Computed values

With PET-OMAD-S (machine-learned potential), we obtain for Mg5AuZn2 (I4/mcm) a bulk modulus B0 of 52 GPa.

With PBEsol, we obtain for Th2NSbO (I-4m2) a bulk modulus B0 of 105 GPa.

With PET-OMat-S (machine-learned potential), we obtain for Ti2WNi (Cmmm) a bulk modulus B0 of 164 GPa.

Calculations on ordered Cd0.6Zn0.4Te0.8Se0.2 (Cm) with PBEsol yield a bulk modulus B0 of 46 GPa.

With Stillinger-Weber (force field), we obtain for HgZn2Te3 (I-4m2) a bulk modulus B0 of 48 GPa.

With PET-OMAD-S (machine-learned potential), we obtain for CaMgYZn (P4mm) a bulk modulus B0 of 38 GPa.

Calculations on TiSn4S8Se2 (C2/m) with PET-OMAD-S+D3(BJ) (machine-learned potential) yield a bulk modulus B0 of 45 GPa.

Calculations on Ca3In3Sn2 (Cmcm) with PBEsol yield a bulk modulus B0 of 42 GPa.

With PET-OMat-S (machine-learned potential), we obtain for Ti2TaRu3 (Cmmm) a bulk modulus B0 of 219 GPa.

With PET-OMAD-S (machine-learned potential), we obtain for LaPt2PdSi2 (P-3m1) a bulk modulus B0 of 142 GPa.

Calculations on AgBS2 (R3c) with PET-OMat-S (machine-learned potential) (remark: doubtful: it relaxed to a cell whose proportions differ from the given one's by over 8%) yield a bulk modulus B0 of 28 GPa.

Calculations on K2Sn3Te5 (C2/m) with PBEsol yield a bulk modulus B0 of 20 GPa.

With PET-MAD-S 1.6 (machine-learned potential), we obtain for BaSrCa2Te8 (P422) a bulk modulus B0 of 35 GPa.

Calculations on ordered Sc2PSe0.25S0.75 (Fmm2) with PET-OMAD-S (machine-learned potential) yield a bulk modulus B0 of 99 GPa.

Calculations on Ba7Sb4O (C2/m) with SevenNet-l3i5 (machine-learned potential) yield a bulk modulus B0 of 18 GPa.

Calculations on ZnCd5S5Se (P2) with PBEsol yield a bulk modulus B0 of 62 GPa.

Calculations on Cd3Zn3S2Te3Se (Pm) with PET-OMAD-S (machine-learned potential) yield a bulk modulus B0 of 51 GPa.

With PET-MAD-S 1.6 (machine-learned potential), we obtain for CsKLiSb (P21/m) a bulk modulus B0 of 14 GPa.

Calculations on FeCo5Al6 (Cmmm) with EAM (force field) yield a bulk modulus B0 of 129 GPa.

With SevenNet-0 (machine-learned potential), we obtain for Cr3W3Pt2 (R32) a bulk modulus B0 of 268 GPa.

With MACE-MPA-0 (machine-learned potential), we obtain for Pt2Co4Ni3IrAl10 (Cm) a bulk modulus B0 of 188 GPa.

Calculations on Ba2SrAu3O6 (C2/m) with MACE-MPA-0 (machine-learned potential) yield a bulk modulus B0 of 44 GPa.

With PBEsol, we obtain for Li6Be3Si2Ge (Imm2) a bulk modulus B0 of 65 GPa.

With PBEsol, we obtain for ordered HgS0.5Se0.5 (I-42d) a bulk modulus B0 of 56 GPa.